Simulation summary

Within r2SCAN+rVV10//rev-vdW-DF2, the reaction CH2* → CH* + H* on Mo(111) (remark: the same calculation in rev-vdW-DF2 missed its lab check) is found to have an activation energy from the adsorbed reactant of 0.26 eV.
Slip by 1/2[1-10] on (111) in GaSb (space group F-43m) (in the shuffle set, with 10×10²⁰ free electrons per cm³) was studied in PBEsol on r2SCAN geometries (remark: not checked against measurements), where its unstable stacking fault energy γ_usf with in-plane relaxation also allowed equals 545 mJ/m².
Within HSE06-D3(BJ)//r2SCAN+rVV10, the etch step (*F)3(*O)2(*OH)HfF → the surface without it + HfF4(g) (HfF4 leaving; once the site has reacted with 4 HF) on adsorbate-free amorphous HfO2 (1.19 nm² cell) (remark: not checked against measurements; one patch of a glass that a learned potential made; the products lie above the transition state; the saddle covers only part of the step) is found to have a kinetic barrier of 1.77 eV and an overall energy barrier, desorption included (largest energy rise from any state to any later state) of 3.71 eV.
AlCl3 on bare La2O3(0001) in its hexagonal polymorph (coverage 0.83 per nm², intact) was studied in r2SCAN+rVV10 (remark: not checked against measurements), where its E(adsorbate/surface) − E(surface) − ½E(Al2Cl6) equals -2.87 eV.
Within r2SCAN ΔSCF on r2SCAN+rVV10 geometries, an N atom (in C5H15N2Si; bonded to 2 C and Si) of the adsorbed product of the step O-H* + SiMe2(NMe2)2 → O-SiMe(NMe2)2* + CH4 on α-cristobalite SiO2(101) with 4.9 single silanols per nm² (coverage 0.61 per nm²) (remark: not checked against measurements; the product may have lower forms) is found to have a N 1s binding energy shift relative to N bonded to 2 C and one Si in gas-phase SiMe2(NMe2)2 of 0.33 eV, an initial-state contribution to the N 1s core-level shift relative to N bonded to 2 C and Si in gas-phase SiMe2(NMe2)2 of 0.83 eV and a final-state contribution to the N 1s binding-energy shift relative to N bonded to 2 C and Si in gas-phase SiMe2(NMe2)2 of -0.50 eV.
the reaction BN(g) → N(g) + B(g) (parent molecule: boron mononitride) was studied in ωB97M-V//ωB97X-D3(BJ) (remark: not checked against measurements), where its bond dissociation energy D_0 equals 4.56 eV.
hydroxylated MgO(111) with 13.1 bridging OH/nm², plus 4.4 adsorbed HF/nm² (0.92 nm² cell) was studied in r2SCAN+rVV10 (remark: a rebuilt layer, which a real surface needn't reach), where its mean Bader charge of added F bonded to 3 Mg equals -0.92 e and its average F–Mg distance for added F with 3 bonded Mg neighbours equals 2.011 angstrom.
Within PBEsol + non-self-consistent spin-orbit coupling on rescaled r2SCAN geometries, a freestanding 1.82-nm-thick (111)-oriented thin film of IrAl (space group No. 221) (21 atomic layers, both faces Al-terminated) is found to have an electronic density of states at the Fermi energy, N(EF) of 0.234 states/(eV atom).
Within HISS, a Ga vacancy near the interface of Al2O3 on GaN(0001) (0.8 Å into the GaN from interface 1, the Ga face, (0001), of GaN against Al2O3, at a site bonded to 3 N + 1 O, Fermi level at the VBM of GaN, against α-Ga) (remark: one site in one model; the defect moves or rebonds away from this site; includes a wider rearrangement of the stack; not converged with the cell's size; a hybrid's energy for a metal is a doubtful reference; not checked against measurements) is found to have a ΔEf, charge state +4 of 0.46 eV, a ΔEf, charge state +3 of 1.18 eV, a ΔEf, charge state +2 of 3.07 eV and a ΔEf, charge state +1 of 5.24 eV.
A tungsten interstitial in As2Se3 (space group No. 12) was studied in DD-RSH-CAM (remark: a lower state may be missing; a further charge may be stable; this method missed its lab check), where its maximum stable charge state, q_max equals 4 e.
Within optB88-vdW//rev-vdW-DF2, CH2NCCH adsorbed on CoAl(110) exposing both Al and Co atoms (remark: the same calculation in rev-vdW-DF2 missed its lab check) is found to have an energy of adsorption (negative = exothermic) of -3.21 eV and an energy of formation from CH4(g), NH3(g) and H2(g) of 3.91 eV.
solid Hf(C12H14NO)2(NMe2)2 (C12H14NO has SMILES CC([O-])=CC(C)=Nc1ccc(C)cc1) (molecular crystal, space group P21/c, 4 formula units per primitive cell) was studied in r2SCAN+rVV10//rev-vdW-DF2 (remark: the same calculation in rev-vdW-DF2 missed its lab check on differences between like compounds), where its static-lattice sublimation energy equals 176.0 kJ mol⁻¹ and its enthalpy of sublimation at 298 K, estimated as the static sublimation energy minus 2RT equals 171.0 kJ mol⁻¹.
Within ωB97X-D3(BJ), an intermediate in the gas-phase formation of NiH(SiH3)(CO)3 from Ni(CO)3 and SiH4 via oxidative addition (singlet, with both the old and the new bonds) is found to have a Si-H bond length (bond that breaks during the reaction) of 1.57 angstrom, a Mayer bond order of the Si–H bond broken in the reaction of 0.66, a Ni-Si internuclear distance for the bond formed in going from reactants to products of 2.52 angstrom, a Mayer bond index of the Ni-Si bond that the reaction creates of 0.39, a Ni-H internuclear distance for the bond formed in going from reactants to products of 1.62 angstrom and a Mayer bond index of the Ni-H bond that the reaction creates of 0.31.
Within r2SCAN meta-GGA, HfO2 (polar orthorhombic Pca2₁) doped with Lu on 6.25% of the cation sublattice and charge-balanced by vacancies on 1.56% of O sites ((001) film at 0% biaxial strain, one quasi-random Hf30Lu2O63 cell, single domain, axis 1 the long one and 3 along the polarization as counted from fluorite) (remark: not checked against measurements) is found to have a C44 of 90 GPa, a C55 of 83 GPa and a C66 of 123 GPa.
Within RPBE//r2SCAN+rVV10, the reaction H* + H* → H2(g) (recombinative desorption) with one atom from each of two neighbouring top atoms that aren't dimerised (GeH-H and GeH-H) on H/Ge(001)-(2×1) with ε∥ = −1.5% (2.48 nm² cell) (remark: not checked against measurements) is found to have a ΔE_rxn (separated products) of -0.31 eV, a reaction energy with products still adsorbed of -0.33 eV and a desorption energy of the volatile product of 0.02 eV.
the head-to-tail 90° domain wall on (101) in tetragonal PbTiO3 was studied in r2SCAN meta-GGA (remark: the same calculation in r2SCAN+rVV10 missed its lab check), where its domain wall width 2ξ from a tanh fit equals 2.2 angstrom.
Within r2SCAN+rVV10, the etch step (*Si)2SiCl2 + Cl2(g) → (*Si)SiCl3 + *SiCl (Cl2 breaking the Si-Si back bond; once the site has reacted with 1 Cl2) on mono-Cl-terminated Si(111), one Cl per top-layer Si (1.15 nm² cell) (remark: a ligand bridges two atoms, which the equation doesn't show; an adsorbed atom starts beneath the surface; includes the strain of a crowded layer; other bonds change too) is found to have a ZPVE correction to ΔE_rxn (product relative to separated reactants) of 0.01 eV.
Within LC-ωPBE-D3(BJ)/SMD//B3LYP-D4, the aqueous cleavage of the Ga-O bond of Ga(OH)2(H2O)-OZn(OH)(H2O)2 (a cluster model of an oxide of In, Ga, Zn or Sn, such as IGZO or ITO) by oxalic acid (3 further explicit waters, etchant at 1 mol/L, a path on which the metal first binds the new group) (remark: this method missed its lab check; includes the metal's uptake of water; the metal may hold too few waters; forms with a further bridge, which can be much lower, were left out) is found to have a ΔG of the reactant complex vs. separated reactants (25 °C) of -39.2 kJ mol⁻¹, a relative free energy ΔG of IM1 at 25 °C (bond still intact, new ligand other than water at the metal centre, separated reactants taken as zero) of -45.8 kJ mol⁻¹, a Gibbs free energy of the second intermediate (bond intact, new non-water ligand on the metal) relative to the separated reactants at 25 °C of -66.7 kJ mol⁻¹, a G_rel of intermediate 3 (bond intact, new non-H2O ligand on metal, zero at separated reactants, 25 °C) of -36.7 kJ mol⁻¹ and a Gibbs energy ΔG of the post-reactive complex relative to the reactants at infinite separation (25 °C) of -43.5 kJ mol⁻¹.
Silicon-site aluminum in GeSi3 (space group No. 115) (an ordered alloy, on the 2g site with 2 Si + 2 Ge neighbours at a mean 2.38 Å, in the growth that favours it most, with chemical potentials relative to the elements of 0 eV for Al and 0 eV for Si) was studied in r2SCAN with HSE06 band edges + a hydrogenic model with r2SCAN's band mass (remark: not checked against measurements), where its ΔEf(q = 0) with the Fermi energy at the VBM equals 0.99 eV.
the gas-phase dissociative ionization e⁻ + Si(NMe2)2(OiPr) → Si(NMe2)(OiPr)⁺ + NMe2 + 2 e⁻ was studied in B2GP-PLYP-D3(BJ)//ωB97X-D3(BJ) (remark: not checked against measurements), where its 0 K thermochemical limit for the reaction equals 9.65 eV.
Within PBEsol on r2SCAN+rVV10 geometries, a free-standing (101) slab of polar orthorhombic (Pca21) ZrO2 with 8 cation layers (polar axis c, with 1 × (F⁻ added on the positive face and H⁺ added on the negative face) per 37 Å² cell) (remark: not checked against measurements) is found to have a surface formation energy (mean of both faces, relative to the crystal and free HF at 0 K) of 1.05 J m-2, a ΔE vs. bulk m-phase (P21/c) and free HF at 0 K of 354.9 meV per cation, an E(parent bulk) − E(monoclinic P21/c bulk) of 52.3 meV per cation and an adsorption energy ΔE_ads of HF on the bare slab, normalized per pair of surface charges added (negative if stabilizing) of -3.415 eV.
Within ωB97M-V//ωB97X-D3(BJ), CrOF3⁻(g) → CrOF2⁻(g) + F(g) (remark: not checked against measurements; unsure, as CCSD(T) disagrees; the double hybrid and the other functionals disagree) is found to have an energy change on dissociation at 0 K of 5.02 eV.
an isolated system of one neutral vanadium atom and one neutral hafnium atom (lowest electronic state found, relative to the separate atoms) was studied in scalar-relativistic Hartree-Fock (remark: not checked against measurements; lacks spin-orbit coupling, which matters here), where its two-body interaction energy at 1 Å separation equals 132.9 eV, its two-body interaction energy at 1.1 Å separation equals 83.90 eV, its two-body interaction energy at 1.2 Å separation equals 53.72 eV, its two-body interaction energy at 1.3 Å separation equals 34.74 eV, its two-body interaction energy at 1.4 Å separation equals 22.49 eV and its two-body interaction energy at 1.5 Å separation equals 14.97 eV.
The complex formed by oxygen-site nitrogen and a zinc vacancy in B4 ZnO (charge +1, spin 1, about C1 symmetry, nucleus: Zn with 3 O at 1.93 to 1.96 Å and 1 N at 2.19 Å, 2.19 Å from the atom with the most spin) was studied in HSE06 hybrid DFT, where its ⁶⁷Zn quadrupolar coupling constant CQ equals 27.9 MHz, its nuclear quadrupole coupling asymmetry η equals 0.26, its ∫(ρ↑ − ρ↓) dV over the atom's Voronoi cell equals 0.051 electrons, its spin-up minus spin-down s occupation in the atom's PAW sphere equals 0.008 electrons, its spin-up minus spin-down p occupation in the atom's PAW sphere equals 0.018 electrons and its d-orbital spin population in the atom's PAW sphere equals 0.014 electrons.